Simulation summary

Q: What does DFT-PBEsol give for cubic calcium tin oxide (remark: without LO-TO splitting)?
A: The highest zone-center phonon is 741 cm-1.

Task: estimate the DD-r²SCANH result for Na2CuRhCl6 (R3).
Answer: calculated smallest direct gap 3.810 eV

Task: estimate the DFT-HSE06 result for 4H-germanium (P63/mmc) (uniaxial strain ∥ [11-20]: -2.4%).
Answer: calculated smallest direct gap 0.548 eV, energy relative to the unstrained cell 6.138 meV/atom and uniaxial stress, positive in tension -3.623 GPa

Q: What does PBEsol+U give for TaBiV2O10 (tantalum bismuth vanadium oxide) (Amm2)?
A: The calculated band gap is 1.1 eV.